DFT results

Cd6STe5 in P3m1, Ga dopant on a Cd site (site 4 of 6), site fraction 1/18 | PBEsol (remark: doubtful) | substitution energy: 0.8 eV
Nb3MoN4 in Amm2 | MACE-MPA-0 (machine-learned potential) | shear modulus (Hill average): 164.4 GPa | Young's modulus (Hill average): 433.5 GPa | Poisson's ratio (Hill average): 0.319